## reaction GaFI2(g) + e⁻ → GaFI⁺(g) + I⁻(g) + e⁻
PBE0-D3(BJ)//ωB97X-D3(BJ) results
remark: not checked against measurements
0 K thermochemical threshold energy: 8.02 eV

## electron-attachment-induced fragmentation of vapor-phase MoCl5(SH) into MoCl4(SH)⁻ and neutral Cl
ωB97M-V//ωB97X-D3(BJ) results
remark: not checked against measurements; far from the other functionals
0 K thermochemical threshold energy: -3.34 eV

## gas-phase DEA pathway of CrO(OH) with CrO⁻ as the ionic fragment and OH as the neutral fragment
PBE0-D3(BJ)//ωB97X-D3(BJ) results
remark: not checked against measurements; a ground state's spin is unsure
0 K thermochemical threshold energy: 3.22 eV

## gas-phase ion-pair formation e⁻ + Mo(iPrCp) → Mo⁺ + iPrCp⁻ + e⁻
B2GP-PLYP-D3(BJ)//ωB97X-D3(BJ) results
remark: not checked against measurements
0 K thermochemical threshold energy: 7.64 eV

## gas-phase ion-pair formation e⁻ + TaEt → Ta⁺ + C2H5⁻ + e⁻
r²SCAN-D4//ωB97X-D3(BJ) results
remark: not checked against measurements; an atom's spin-orbit lowering may be too small
0 K thermochemical threshold energy: 10.00 eV

## H-atom loss on electron ionization of gaseous SeHI (products: SeI⁺ + H + 2 e⁻)
r²SCAN-D4//ωB97X-D3(BJ) results
remark: not checked against measurements
0 K thermochemical threshold energy: 11.53 eV

## the gas-phase dissociative ionization e⁻ + GaCl(PH3) → Ga(PH3) + Cl⁺ + 2 e⁻
CCSD(T)//ωB97X-D3(BJ) results
remark: not checked against measurements
0 K thermochemical threshold energy: 17.57 eV

## reaction Ir(PF3)4(g) + e⁻ → Ir(PF3)3(g) + PF3⁺(g) + 2e⁻
r²SCAN-D4//ωB97X-D3(BJ) results
remark: not checked against measurements
0 K thermochemical threshold energy: 12.92 eV

## electron-impact cracking of MoCl2(CO)3 gas to MoCl2(CO)2⁺ + CO + 2e⁻
B2GP-PLYP-D3(BJ)//ωB97X-D3(BJ) results
remark: not checked against measurements; a ground state's spin is unsure
0 K thermochemical threshold energy: 9.44 eV

## gas-phase dissociative electron attachment e⁻ + SeMe(SMe) → Se(SMe) + CH3⁻
ωB97M-V//ωB97X-D3(BJ) results
remark: not checked against measurements
0 K thermochemical threshold energy: 2.25 eV

## gas-phase dissociative ionization e⁻ + AlMe(SMe) → Al(SMe) + CH3⁺ + 2 e⁻
ωB97M-V//ωB97X-D3(BJ) results
remark: not checked against measurements
0 K thermochemical threshold energy: 11.33 eV

## gas-phase dissociative ionization e⁻ + GaCl2(NEtMe) → GaCl2 + NEtMe⁺ (rearranged) + 2 e⁻
r²SCAN-D4//ωB97X-D3(BJ) results
remark: not checked against measurements
0 K thermochemical threshold energy: 8.24 eV

## gas-phase dissociative electron attachment e⁻ + Mo(cod)(CO)2 → Mo(CO)2⁻ + cod, cod: 1,5-cyclooctadiene
PBE0-D3(BJ)//ωB97X-D3(BJ) results
remark: not checked against measurements
0 K thermochemical threshold energy: 1.72 eV

## gas-phase dissociative ionization e⁻ + EtC≡CEt → CH3CH2CC + C2H5⁺ + 2 e⁻, parent molecule: 3-hexyne
ωB97M-V//ωB97X-D3(BJ) results
0 K thermochemical threshold energy: 13.41 eV

## gas-phase dissociative ionization e⁻ + Si(NMe2) → Si + NMe2⁺ + 2 e⁻
PBE0-D3(BJ)//ωB97X-D3(BJ) results
remark: not checked against measurements; a ground state's spin is unsure; the ion is taken intact, though it has a lower isomer
0 K thermochemical threshold energy: 12.55 eV

## the gas-phase dissociative ionization e⁻ + Ta(OMe)5 → Ta(OMe)4 + OCH3⁺ (rearranged) + 2 e⁻
ωB97M-V//ωB97X-D3(BJ) results
remark: not checked against measurements
0 K thermochemical threshold energy: 11.56 eV

## the gas-phase dissociative electron attachment e⁻ + SnH3(OMe) → SnH2(OMe) + H⁻
PBE0-D3(BJ)//ωB97X-D3(BJ) results
remark: not checked against measurements
0 K thermochemical threshold energy: 2.42 eV

## the gas-phase dissociative ionization e⁻ + Sb(NH2)3 → Sb(NH2)2 + NH2⁺ + 2 e⁻
r²SCAN-D4//ωB97X-D3(BJ) results
remark: not checked against measurements
0 K thermochemical threshold energy: 13.82 eV

## gas-phase dissociative electron attachment e⁻ + Al(nPr)Cl2 → AlCl2⁻ + nPr
CCSD(T)//ωB97X-D3(BJ) results
remark: not checked against measurements
0 K thermochemical threshold energy: 1.05 eV

## gas-phase dissociative ionization e⁻ + As(OMe)2 → As(OMe)⁺ + OCH3 + 2 e⁻
B2GP-PLYP-D3(BJ)//ωB97X-D3(BJ) results
remark: not checked against measurements
0 K thermochemical threshold energy: 10.97 eV

## the gas-phase dissociative electron attachment e⁻ + CrO2F2 → CrO2F + F⁻
PBE0-D3(BJ)//ωB97X-D3(BJ) results
remark: not checked against measurements; the double hybrid and the other functionals disagree
0 K thermochemical threshold energy: 0.92 eV

## gas-phase dissociative ionization e⁻ + IrCp(CO)(PF3) → IrCp(CO) + PF3⁺ + 2 e⁻
ωB97M-V//ωB97X-D3(BJ) results
remark: not checked against measurements; a ground state's spin is unsure
0 K thermochemical threshold energy: 14.31 eV

## gas-phase dissociative ionization e⁻ + Sn(OtBu)4 → Sn(OtBu)3⁺ + OtBu + 2 e⁻
ωB97M-V//ωB97X-D3(BJ) results
remark: not checked against measurements
0 K thermochemical threshold energy: 10.27 eV

## the gas-phase ion-pair formation e⁻ + CoBr3 → CoBr2⁺ + Br⁻ + e⁻
B2GP-PLYP-D3(BJ)//ωB97X-D3(BJ) results
remark: not checked against measurements; a ground state's spin is unsure
0 K thermochemical threshold energy: 8.11 eV